{"formula": "methylated amorphous SiO2 (a model of SiOCH), with 2.8 Si-CH3 and 1.4 OH per nm²", "case": "reaction O-H* + Si2H6 → O-SiH2(SiH3)* + H2, 1.45 nm² cell, gas at 10 Pa", "xc": "transition-state theory on r2SCAN+rVV10", "remark": "this method missed its lab check on sticking probabilities; one patch of a glass that a learned potential made; the slab may have a lower form", "Arrhenius activation energy of the reaction from the adsorbed state (250 °C) [eV]": 1.47, "log10 of the prefactor of the reaction from the adsorbed state in s⁻¹ (250 °C)": 11.4, "log10 of the rate constant of the reaction from the adsorbed state in s⁻¹ (250 °C)": -2.8, "log10 of the reverse rate constant in s⁻¹ (250 °C)": -11.2, "log10 of the reaction probability per collision (250 °C)": -15.1}